Crystal; Case; Theory; Remark; Result
O-covered TiN(111) (1 ML O in the sites the next N layer would occupy), 1/3 of the O carrying H; reaction O-H* + butanal → O-(butanal·H)*, at a gas pressure of 10 Pa, in a 0.93 nm² simulation cell; transition-state theory on r²SCAN+rVV10; "this method missed its lab check on sticking probabilities; the product can fall back, so it assumes a further step that takes 1 s"; "log10 of the net rate per site in s⁻¹ at 150 °C, ignoring competing reactions -6.1; log10 of the net rate per site in s⁻¹ at 250 °C, ignoring competing reactions -7.8; log10 of the net rate per site in s⁻¹ at 350 °C, ignoring competing reactions -9.0; log10 of the net rate per site in s⁻¹ at 450 °C, ignoring competing reactions -9.8"
bare W(110); "reaction Mo(PhEt)2 → C16H19Mo* + H* (by C-H scission; Mo(PhEt)2 = bis(ethylbenzene)molybdenum) at a full inhibitor layer of pyridine (bound by pyridine → C5H4N* + ½ H2; 4.7 per nm²), less one molecule per cell,, 1.48 nm² cell, gas at 10 Pa"; transition-state theory on rev-vdW-DF2//r²SCAN+rVV10; "not checked against measurements; a spectator ligand has slipped on or left its metal; a structure isn't fully relaxed; assumes that the H is carried off; other bonds change too; the inhibitors move aside, over an unknown barrier; with estimated vibrations"; "log10 of the net rate per site in s⁻¹ at 150 °C, ignoring competing reactions -1.5; log10 of the net rate per site in s⁻¹ at 250 °C, ignoring competing reactions -1.8; log10 of the net rate per site in s⁻¹ at 350 °C, ignoring competing reactions -2.0"
monoclinic HfO2(001) (aminated, bridging NH2: 3.8 nm⁻², bridging OH: 3.8 nm⁻²); "reaction BuSH → SBu* + H* (by S-H scission; BuSH = butanethiol), at a gas pressure of 10 Pa, in a 1.06 nm² simulation cell"; transition-state theory on optB88-vdW//r²SCAN+rVV10; "r2SCAN+rVV10 missed its lab check on sticking probabilities; the product can fall back, so it assumes a further step that takes 1 s; the slab has a lower form; with estimated vibrations"; "log10 of the net rate per site in s⁻¹ at 150 °C, ignoring competing reactions -6.3; log10 of the net rate per site in s⁻¹ at 250 °C, ignoring competing reactions -7.8; log10 of the net rate per site in s⁻¹ at 350 °C, ignoring competing reactions -8.8; log10 of the net rate per site in s⁻¹ at 450 °C, ignoring competing reactions -9.6"
pristine Mo(110); "reaction [C5H7O2]* + Mo(C6H6)2 → [C5H7O2]Mo(C6H6)* + C6H6 at a full inhibitor layer of acetylacetone (enol) (bound by Hacac → C5H7O2* + ½ H2; 3.3 per nm²), less one molecule per cell,, at a gas pressure of 10 Pa, in a 1.54 nm² simulation cell"; transition-state theory on r²SCAN+rVV10; "not checked against measurements; a structure isn't fully relaxed; from a constrained structure, not a true saddle; other bonds change too; the constraint may raise the top; with estimated vibrations"; "log10 of the net rate per site in s⁻¹ at 150 °C, ignoring competing reactions -21.0; log10 of the net rate per site in s⁻¹ at 250 °C, ignoring competing reactions -17.1; log10 of the net rate per site in s⁻¹ at 350 °C, ignoring competing reactions -14.5"
pristine Cu(111); "reaction [C5H4N]* + Ru(EtCp)2 → EtCp* + [C5H4N]Ru(EtCp)* (Ru(EtCp)2 = bis(ethylcyclopentadienyl)ruthenium) at a full inhibitor layer of pyridine (bound by pyridine → C5H4N* + ½ H2; 4.7 per nm²), at a gas pressure of 10 Pa, in a 1.48 nm² simulation cell"; transition-state theory on rev-vdW-DF2//r²SCAN+rVV10; "not checked against measurements; from a constrained structure, not a true saddle; the final products' energy is unknown; with estimated vibrations"; "log10 of the net rate per site in s⁻¹ at 150 °C, ignoring competing reactions -70.5; log10 of the net rate per site in s⁻¹ at 250 °C, ignoring competing reactions -57.1; log10 of the net rate per site in s⁻¹ at 350 °C, ignoring competing reactions -48.0"
Cu2O(100) with bridging OH at an areal density of 5.6/nm², standing in for copper's native oxide; reaction O-H* + MoO2Br2 → O-MoOBr2(OH)*, at a gas pressure of 10 Pa, in a 1.43 nm² simulation cell; transition-state theory on optB88-vdW//r²SCAN+rVV10; "r2SCAN+rVV10 missed its lab check on sticking probabilities; an electron probably moves on adsorption; its electronic state is in doubt; the product can fall back, so it assumes a further step that takes 1 s; with estimated vibrations"; "log10 of the net rate per site in s⁻¹ at 150 °C, ignoring competing reactions -0.9; log10 of the net rate per site in s⁻¹ at 250 °C, ignoring competing reactions -1.1; log10 of the net rate per site in s⁻¹ at 350 °C, ignoring competing reactions -2.8; log10 of the net rate per site in s⁻¹ at 450 °C, ignoring competing reactions -4.3"
a-Si3N4 with 4.3 NH2/nm² and 4.3 NH/nm²; "reaction N-[C3H7Cl2Si]* + HfCl4 → N-HfCl3* + [C3H7Cl2Si]Cl at a full inhibitor layer of trichloro(propyl)silane (bound by Si(nPr)Cl3 + H* → SiC3H7Cl2* + HCl; 2.6 per nm²), less one molecule per cell,, at a gas pressure of 10 Pa, in a 1.16 nm² simulation cell"; transition-state theory on optB88-vdW//r²SCAN+rVV10; "not checked against measurements; an unconfirmed saddle; its edge-sharing tetrahedra may be unusually reactive; one patch of a glass that a learned potential made; the slab has a lower form; with estimated vibrations"; "log10 of the net rate per site in s⁻¹ at 150 °C, ignoring competing reactions -13.7; log10 of the net rate per site in s⁻¹ at 250 °C, ignoring competing reactions -11.4; log10 of the net rate per site in s⁻¹ at 350 °C, ignoring competing reactions -9.9"
pristine Ru(0001); "reaction [C6H17N2Si]* + Ru(EtCp)(NC4H4) → EtCp* + [C6H17N2Si]Ru(NC4H4)* (Ru(EtCp)(NC4H4) = (ethylcyclopentadienyl)(pyrrolyl)ruthenium) at a full inhibitor layer of bis(dimethylamino)dimethylsilane (bound by SiMe2(NMe2)2 → SiC6H17N2* + ½ H2; 1.9 per nm²), at a gas pressure of 10 Pa, in a 1.57 nm² simulation cell"; transition-state theory on rev-vdW-DF2//r²SCAN+rVV10; "not checked against measurements; from a constrained structure, not a true saddle; the final products' energy is unknown; with estimated vibrations"; "log10 of the net rate per site in s⁻¹ at 150 °C, ignoring competing reactions -44.0; log10 of the net rate per site in s⁻¹ at 250 °C, ignoring competing reactions -35.9; log10 of the net rate per site in s⁻¹ at 350 °C, ignoring competing reactions -30.3"